First-principles data

r2SCAN meta-GGA run on (010)-oriented monoclinic Ba5SrAu5 surface in C2/m, terminated by Ba5SrAu5 over Ba5SrAu5 finished: electron work function = 2.4 eV
r2SCAN meta-GGA run on FeNi3 in I4/mmm, dilute Cu solute (remark: it replaces Ni) finished: ΔH_soln (at solute saturation) = 0.28 eV, volume difference relative to the pure host = 0.8 Å³ per solute atom
r2SCAN meta-GGA run on (113)-oriented monoclinic Mo3Al8 surface in C2/m, terminated by Mo over MoAl8 finished: vertical relaxation of surface molybdenum (negative towards the centre of the slab) = -0.58 Å
r2SCAN with HSE06 band edges run on kesterite Cu2ZnSnSe4 in I-4, interstitial H, in the growth that favours it most finished: formation energy for E_F in the middle of the band gap = 1.55 eV